DFT results

Task: estimate the r2SCAN+rVV10//rev-vdW-DF2 result for the reaction Ru(cyclo[C(CH2)CHCHCHCH])* → Ru* + cyclo[C(CH2)CHCHCHCH]* on Ru(0001) (remark: the same calculation in rev-vdW-DF2 missed its lab check; DFT didn't follow the whole path).
Answer: E_TS − E_IS, with the adsorbed reactant as initial state 0.58 eV

Q: What does r2SCAN+rVV10//rev-vdW-DF2 give for the reaction Mo(PhEt)* → Mo* + PhEt* on Mo(110) precovered with 8.0 O per nm² (1.12 nm² cell, PhEt: ethylbenzene) (remark: the same calculation in rev-vdW-DF2 missed its lab check on clean surfaces' barriers; only an estimate, as no saddle converged)?
A: The E_TS − E_IS, with the adsorbed reactant as initial state is 2.20 eV.